DFT results

SiSSe in Pmm2 by HSE06+D3(BJ) -> volume 21.8 Å³/atom
CsInMo2O8 in P-3m1, -1.2% uniaxial strain along [11-20] by MACE-MPA-0 (machine-learned potential) -> volume 22.5 Å³/atom
HfPtS3Te in P3m1 by DFT-LDA -> volume 21.1 Å³/atom
NaBaCdSb in P-43m by SevenNet-0 (machine-learned potential) -> volume 34.0 Å³/atom
Li2InGaSe2Te2 in Aem2 by DFT (PBEsol) -> volume 27.7 Å³/atom
Ga2Al8P4Sb5As in C2, -1% biaxial strain in the (001) plane by DFT (PBEsol) -> volume 24.5 Å³/atom
TiMo in Pmmn by HISS+SOC -> volume 15.9 Å³/atom
Pb3MgSe4 in I4/mmm by r2SCAN meta-GGA -> volume 27.5 Å³/atom